Simulation summary

crystal & symmetry & case & functional & remark & result \\
\hline
CaMnZnF6 & P312 & - & HSE & - & average volume per atom 13.7 Å³ per atom \\
FePd4Pt4 & C2/m & - & r²SCAN & - & average volume per atom 14.8 Å³ per atom \\
KScNb2O6 & I-42m & - & vdW-DF-C09 & - & theoretical electronic band gap 0.00 eV \\
ZnInSiN3 & Cc & - & r²SCAN & - & m_e* 0.25 m₀ \\
Na2ZnSiSe4 & I-42m & - & PET-MAD-S 1.6 (machine-learned potential) & - & bulk modulus B 37 GPa \\
In2BN2Sb & P3m1 & - & r2SCAN+rVV10 & - & E_form 0.16 eV atom⁻¹ \\
SnPt4S7Se3 & P3m1 & external pressure of 1.5 GPa & r2SCAN+D3(BJ) & - & a 3.617 Å; length of lattice vector c 25.48 Å; mass density 7.825 g/cm³; average nearest-neighbor distance ⟨d_NN⟩ 2.450 Å; shortest Se–neighbor distance in the first coordination shell 2.475 Å; largest Se–ligand distance in the first coordination shell 2.646 Å \\
D022 NbAl3 & I4/mmm & - & r²SCAN & - & reflectivity at 589 nm 53.47 %; refractive index at 589 nm 4.766; extinction coefficient κ (λ = 589 nm) 2.779; refractive index at 193 nm 1.547; extinction coefficient κ (λ = 193 nm) 3.366 \\
Mg2MnAs2O8 & P-1 & - & r²SCAN & doubtful & m_e* 0.43 m₀ \\
NiB4 & R-3m & biaxially strained by +0.8% in the (0001) plane & HSE & - & DOS near E_F (about ±0.2 eV) 0.106 states/eV per atom; strain energy 1.247 meV per atom; average in-plane normal stress (+ tensile, − compressive) 3.466 GPa \\
Co3PdTe8 & C2/m & uniaxially strained by -0.8% along [010] & PET-OMat-S (machine-learned potential) & - & average volume per atom 23.8 Å³ per atom \\
PdCuSn6 & R-3 & on the lattice of PdAuSn6 & r²SCAN & doubtful & DOS near E_F (about ±0.2 eV) 0.414 states/eV per atom \\
Ge6SnSe8 & R-3 & - & B3PW91 & - & theoretical electronic band gap 1.27 eV \\
CGa4Cl6O & R3m & - & SCAN0 & - & theoretical direct band gap 4.661 eV \\
LiHfIrSi & F-43m & - & TPSS & - & orientationally averaged effective hole mass (harmonic average) 0.673 m₀ \\
Cd2Hg2ZnSe3S2 & Cm & biaxially strained by +2% in the (100) plane & r²SCAN & - & strain energy 4.822 meV per atom; average in-plane normal stress (+ tensile, − compressive) 1.535 GPa \\